hybrid DFT (HSE06) predicts that a vacant Ga site near the interface of an amorphous SiO2 overlayer on amorphous InGaZnO4 (2.6 angstroms inside the InGaZnO4 (amorphous) from interface 1) (remark: one site in one model; the glass itself may hold the carrier; includes a wider rearrangement of the stack; this method missed its lab check) has a transition level above valence band of amorphous InGaZnO4 (-1/-3) of 1.66 eV. TASK predicts that C on O's site near the interface of amorphous Al2O3 on amorphous InGaZnO4 (6.9 Å into the amorphous InGaZnO4 from interface 1) (remark: one site in one model; the glass itself may hold the carrier; includes a wider rearrangement of the stack; an unsure charge correction; the same calculation in HSE06 missed its lab check) has a transition level above valence band of amorphous InGaZnO4 (+6/+4) of 2.44 eV. HISS predicts that interstitial-type O defect near the boundary of non-crystalline HfO2 on non-crystalline InGaZnO4 (3.8 Å from interface 1 on the amorphous HfO2 side, 3 Hf neighbours at q = +2, 1 Ga, 2 Hf and 1 In neighbours at q = -2) (remark: one site in one model; the defect moves or rebonds away from this site; not converged with the cell's size; the same calculation in HSE06 missed its lab check) has a transition level above valence band of amorphous InGaZnO4 (+2/0) of 2.16 eV.